First-principles data

Calculations on La3Sc5O12 (Ia-3d) with HSE06 yield a calculated direct gap E_g^dir of 5.23 eV, a calculated band gap in the presence of spin-orbit coupling of 5.22 eV, a crystallographic density D_x of 4.88 g/cc and a formation energy ΔE_cp relative to the most competing phases of 70 meV per atom.

In experiments on Sr2Nb2O7 (layered perovskite, Cmc21), the band gap is 3.9 eV. Calculations on strontium pyroniobate (Sr2Nb2O7) (P4_12_12, no. 92) with HSE06 yield a calculated direct gap E_g^dir of 2.32 eV.

With HSE06, we obtain for HfZrSe4 (C2/c, no. 15) a calculated direct gap E_g^dir of 1.11 eV.

With HSE06, we obtain for ScSbSe3 (R3m, no. 160) a calculated direct gap E_g^dir of 1.24 eV and a calculated band gap in the presence of spin-orbit coupling of 0.99 eV.

Calculations on In3GaSe4S2 (I4_1/amd, no. 141) with HSE06 yield a calculated direct gap E_g^dir of 1.38 eV.

Calculations on La8RuTa7O31N (P1, no. 1) with r2SCAN yield a calculated direct gap E_g^dir of 1.05 eV and a calculated band gap in the presence of spin-orbit coupling of 1.02 eV.

Calculations on Dy2Hf2O7 (Fd-3m) with HSE06 (remark: 4f levels left out) yield a calculated direct gap E_g^dir of 4.68 eV.

Measurements on KGaGeSe4 (monoclinic) find a band gap of 2.32 eV. Calculations on KGaGeSe4 (I-4, no. 82) with HSE06 yield a calculated direct gap E_g^dir of 2.78 eV and a calculated band gap in the presence of spin-orbit coupling of 2.72 eV.

Calculations on Cs8Zr4Ti10TaSiAsO35 (P1, no. 1) with HSE06 yield a calculated direct gap E_g^dir of 2.80 eV.

With HSE06, we obtain for Na2GeO3 (C2/m) a calculated direct gap E_g^dir of 5.24 eV.

Calculations on Sr5Y2O8 (Cmcm, no. 63) with HSE06 yield a calculated direct gap E_g^dir of 4.81 eV and a calculated band gap in the presence of spin-orbit coupling of 4.73 eV.

With r2SCAN, we obtain for NaAgBeSiS4 (I-4) a calculated direct gap E_g^dir of 3.62 eV.